With rVV10, we obtain for Te5Se [C2] a Θ_D (elastic) of 166.1 K. With PW91, we obtain for Na2HF [P4/mmm] a Θ_D (elastic) of 478.4 K. With PBE, we obtain for ordered Mg0.8Cd0.2Se [R3m] a Θ_D (elastic) of 231.8 K. Calculations on NaLiTaNbO6 [R3] with MACE-MPA-0 (machine-learned potential) yield a Θ_D (elastic) of 460.7 K. Calculations on Y3ScGaInN6 [Cm] with PET-MAD-S 1.6 (machine-learned potential) yield a Θ_D (elastic) of 415.3 K. Calculations on CsSnI2Br perovskite [P4/mmm] with PBEsol yield a Θ_D (elastic) of 130.7 K. With MACE-MPA-0 (machine-learned potential), we obtain for HfGeSi4N8 [Pm] a Θ_D (elastic) of 544.0 K. With PET-OMat-S (machine-learned potential), we obtain for Sn2Si4C3Ge3 [Cm] a Θ_D (elastic) of 363.0 K. With PBEsol, we obtain for Pt2AuAg [C2/m] a Θ_D (elastic) of 243.3 K. With SevenNet-0 (machine-learned potential), we obtain for Ba4Hf2Zr2S11O [I4/mmm] a Θ_D (elastic) of 290.0 K. With PBE, we obtain for ordered ZnSe0.5Te0.5 [P3m1] a Θ_D (elastic) of 234.7 K. Calculations on LiNbS3 [R-3] with PBEsol yield a Θ_D (elastic) of 329.4 K. With PBE, we obtain for HfNbN2 [P-6m2] a Θ_D (elastic) of 567.9 K. Calculations on Al4Ni3Ag [R-3m] with SevenNet-0 (machine-learned potential) yield a Θ_D (elastic) of 352.9 K. With PBEsol, we obtain for ordered Sn0.5Si0.5O2 [P2_1] a Θ_D (elastic) of 336.1 K. With PET-OMAD-S (machine-learned potential), we obtain for Mg8TeS3Se4 [R-3m] a Θ_D (elastic) of 403.0 K.